Computed values

crystal  symmetry  theory  result  observed
CuCm₄O₇  C2/m, no. 12  r²SCAN  E_f -3.04 eV atom⁻¹  -
Eu₂Co₄GeSi₃  P4mm, no. 99  r²SCAN  Js 0.005 T; spin polarization P at the Fermi energy -1 %  -
sillimanite (Al₂SiO₅)  Pnma, no. 62  r²SCAN shifted to the HSE06 gap  n (E ∥ a, λ = 589 nm) 1.63; index of refraction along b at a wavelength of 589 nm 1.64; c-axis refractive index at 589 nm 1.63  refractive index = 1.66 (sillimanite, at 589 nm)
MnFeGe  P3̄m1, no. 164  r²SCAN  closest Fe–Ge contact distance 2.41 Å; closest Mn–Fe contact distance 2.62 Å; first-neighbor distance r(Mn–Mn) 2.66 Å  -
Am₂O₂Se  P3̄m1, no. 164  r²SCAN  local magnetic moment on Am 5.44 Bohr magnetons; local magnetic moment on O -0.08 Bohr magnetons; local magnetic moment on Se -0.12 Bohr magnetons  -
CsRhF₆  R3̄, no. 148  r²SCAN  Weiss temperature -8.8 K  -
NiHfON  P2₁/m, no. 11  r²SCAN  E_f -1.49 eV atom⁻¹  -
ScFe₂Pd₈  C2/m, no. 12  r²SCAN  net magnetization 0.71 μB/atom  -
CuMg2InS4  I-42m  r²SCAN  dE_g/dP 60.5 meV/GPa; calculated ∂Eg/∂(ln V) -3.97 eV; calculated direct-gap volume deformation potential aV -3.97 eV; hydrostatic bulk modulus 65.6 GPa  -
NaCrW₂O₈  P2/c, no. 13  r²SCAN+U  average QTAIM charge of Na 0.90 e; average QTAIM charge of Cr 1.93 e; average QTAIM charge of W 3.17 e; average QTAIM charge of O -1.15 e  -
BaCaAu₂Ge₂  P3̄m1, no. 164  r²SCAN  Ba 5d partial density of states at the Fermi level per eV per Ba atom 0.51; Ca 3d partial density of states at the Fermi level per eV per Ca atom 0.29; Au 5d partial density of states at the Fermi level per eV per Au atom 0.13; Ge 4s partial density of states at the Fermi level per eV per Ge atom 0.018; Ge 4p partial density of states at the Fermi level per eV per Ge atom 0.62  -
Zr6Zn5Ga  Immm  r²SCAN  Zr 4d electron count per atom (filled states) 3.4; DOS-weighted average of E − EF over occupied Zr 4d states -2.01 eV; Zn 3d electron count per atom (filled states) 9.9; DOS-weighted average of E − EF over occupied Zn 3d states -7.57 eV; Ga 4s electron count per atom (filled states) 1.2; DOS-weighted average of E − EF over occupied Ga 4s states -7.04 eV  -
Ca₂ZnFeSi₄O₁₂  C2, no. 5  HSE06  calculated smallest direct band-gap energy Eg,dir 3.54 eV  -
tolovkite (IrSbS)  P2₁3, no. 198  r²SCAN shifted to the HSE06 gap  linear absorption coefficient (direct transitions, 589 nm) 0.00 per μm; ideal PCE at 0.5 μm absorber thickness (direct transitions only) 14.7 %  -
Mn₂SnF₈  C2/m, no. 12  r²SCAN+U  G 23.9 GPa; elastic modulus (E) 63.5 GPa; Poisson's coefficient ν 0.33; D_calc 4.54 g/cm³; hydrostatic bulk modulus 49.5 GPa; elastic anisotropy (universal index) 2.9  -
AcReO₄F₂  P1, no. 1  HSE06  calculated energy band gap 5.78 eV  -
CsBe₂GaCl₆  C2/c, no. 15  r²SCAN+rVV10  E_f -1.61 eV atom⁻¹  -
TaOsSb  F-43m  r²SCAN with spin–orbit coupling  magnitude of the valence-band spin splitting 12 meV; spin-splitting parameter α of the valence band 0.24 eV Å; spin splitting of the conduction band 0.00 meV; conduction-band spin-splitting constant α 0.08 eV Å  -
La₅AuTe₄  I4/m, no. 87  r²SCAN+rVV10  Drude plasma frequency 1.64 eV; vF,rms 2.96 ×10⁵ m/s; ρ·λ 56.6 ×10⁻¹⁶ Ω m²; minimum plasma frequency 1.11 eV; Drude plasma energy (maximum over directions) 1.86 eV; resistivity–mean free path product along the best axis 45.9 ×10⁻¹⁶ Ω m²  -
Y₄Pd₃Pt  Pmm2, no. 25  r²SCAN  unscreened intraband plasma energy 4.45 eV; lowest principal unscreened plasma frequency 3.16 eV; lowest-energy plasmon 11.60 eV; −ε1/ε2 at 633 nm 0.16; solar absorptivity of the opaque material 44 %; luminous transmittance T_lum for a 10 nm thin film 32 %  -
ZrFeCoSn  F4̄3m, no. 216  r²SCAN  Zr 4d electron count per atom (filled states) 3.3; DOS-weighted average of E − EF over occupied Zr 4d states -2.55 eV; Fe 3d electron count per atom (filled states) 7.0; DOS-weighted average of E − EF over occupied Fe 3d states -1.75 eV; Co 3d electron count per atom (filled states) 7.9; DOS-weighted average of E − EF over occupied Co 3d states -2.25 eV  -
BaSrAuI  R3m  r²SCAN+rVV10 shifted to the HSE06 gap  n(E ⊥ c) at 589 nm 0.96; c-axis refractive index at 589 nm 2.23  -
Sr₂Cu₄AsP₃  P4̄m2, no. 115  r²SCAN  electric field gradient Vzz at Sr 1.65 ×10²¹ V/m²; asymmetry parameter η of the Sr EFG tensor 0.03; absolute value of eQV_zz/h at the strontium nucleus 12.2 MHz; highest NQR transition frequency for Sr 2.03 MHz; electric field gradient Vzz at As -20.6 ×10²¹ V/m²; asymmetry parameter η of the As EFG tensor 0.00  -
TiBr2F  Immm  r²SCAN+U+rVV10  density-of-states mass md* for holes 4.5 m₀; effective density of states in the valence band at room temperature 2.4e+20 cm^-3; separation of the two highest valence bands in the VBM spin channel 0.89 eV  -
K₃Bi₂PuSe₆  C2/m, no. 12  r²SCAN+rVV10  Js 0.16 T  -
Sn₃GeSe₄  P2/c, no. 13  r²SCAN+rVV10  D(EF) with spin-orbit interaction 0.005 per eV per atom  -
Ca₂BiCrO₆  Cmc2₁, no. 36  r²SCAN+U  dE_g/dP -7.4 meV/GPa; calculated ∂Eg/∂(ln V) 0.51 eV; calculated direct-gap volume deformation potential aV 0.51 eV; d ln μ/d ln V of the magnetic moment μ -0.10; hydrostatic bulk modulus 68.5 GPa  -
Li₃Ca₂PtO₆  C2/m, no. 12  r²SCAN  volume per atom 11.2 Å3/atom  -
SrPd₆Bi₄  P6̄m2, no. 187  r²SCAN  volume-normalized absorption cross section of a small nanosphere in water (400–700 nm) 23 μm²/μm³; volume-normalized absorption cross section of a small nanosphere in water (700–1350 nm) 5.8 μm²/μm³  -
C₇H₈N₂O₃S  P1̄, no. 2  r²SCAN+rVV10  G 7.7 GPa; elastic modulus (E) 20.2 GPa; Poisson's coefficient ν 0.31; D_calc 1.68 g/cm³; hydrostatic bulk modulus 13.8 GPa; elastic anisotropy (universal index) 3.2  -
La₃YV₄O₁₆  C222, no. 21  r²SCAN  electron effective mass along a 1.1 m₀; electron effective mass along [010] 1.4 m₀; electron m* (∥ c) 1.4 m₀  -
CsBr2F7  P21/c  r²SCAN  Cs 5p electron count per atom (filled states) 6.0; DOS-weighted average of E − E_VBM over occupied Cs 5p states -5.14 eV; Br 4p electron count per atom (filled states) 3.3; DOS-weighted average of E − E_VBM over occupied Br 4p states -3.91 eV; F 2p electron count per atom (filled states) 5.4; DOS-weighted average of E − E_VBM over occupied F 2p states -3.09 eV  -